Computed values

At the r2SCAN+rVV10 level, CaSb2O4 (C2/m) shows a volume of 16.4 Å³ per atom.
At the DFT-r2SCAN level, PdPo (P63/mmc) shows a volume of 23.5 Å³ per atom.
According to DFT-r2SCAN, Li2Pd2H (P4/mmm) has a volume of 11.5 Å³ per atom.
At the r2SCAN+rVV10 level, ScMoO4 (P-1) shows a volume of 11.4 Å³ per atom.